When an O atom (bonded to 1 In and 3 Zn; 3.19 Å from the defect) at an O vacancy (charge 0; the missing O was bonded to 1 In, 1 Ga and 2 Zn; nearest metals In at 1.5 Å, Ga at 1.8 Å, Zn at 1.8 Å, Zn at 2.8 Å and Ga at 3.7 Å) in non-crystalline In–Ga–Zn oxide with [In]:[Ga]:[Zn] = 2:1:1 is calculated with r²SCAN (remark: such values missed their lab check; a learned potential made the glass), the nuclear quadrupole coupling constant C_Q of ¹⁷O is 1.71 MHz and the asymmetry η_Q of the quadrupole coupling tensor is 0.77. When a regular Zn–O bond near the a-SiO₂/a-InGaZnO₄ interface (model 2) (0.1 Å into the amorphous SiO2 from interface 1, total charge 0, reaction: Zn-O + H2O → Zn-OH + H-O) is calculated with RPBE (remark: one path at one site in one model; the start is hardly a minimum; no saddle lies above both ends; not checked against measurements), the forward energy barrier is 0.00 eV. We ran PBEsol + harmonic transition-state theory on rescaled r2SCAN geometries and vibrations on interstitial I (Iᵢ) diffusion in tetragonal CuAl₂ in I4/mcm (kick-out path with I replacing lattice Al, fastest axis [001]) (remark: not checked against measurements; the small cell strains the interstitial, raising its energy; the small cell strains the saddle, raising its energy; the whole cell distorts at a saddle, so it may depend much on the cell's size; one saddle of the network is mostly a move of host atoms, with an assumed prefactor; most of the impurity would be trapped at vacancies, so a measured diffusivity would be lower) and found that its log10 of the diffusion coefficient in m²/s at 100 °C is -16.8, its log10 of the diffusion coefficient in m²/s at 400 °C is -12.3, its log10 of the diffusion coefficient in m²/s at 800 °C is -10.3, its activation energy for diffusion from the Arrhenius slope at 400 °C is 0.73 eV and its log10 of the diffusion pre-exponential factor D_0 (m²/s) at 400 °C is -6.8. We ran harmonic transition-state theory on optB88-vdW//rev-vdW-DF2 on the dissociation of adsorbed AlF₂ into adsorbed AlF and F on Mo(110) (remark: the same calculation in rev-vdW-DF2 missed its lab check on barriers) and found that its lg(k_fwd/s⁻¹) at 200 °C is 7.5, its lg(k_fwd/s⁻¹) at 300 °C is 8.4, its lg(k_fwd/s⁻¹) at 400 °C is 9.0 and its lg(k_rev/s⁻¹) at 300 °C, site-normalised, unit coverages is 9.9.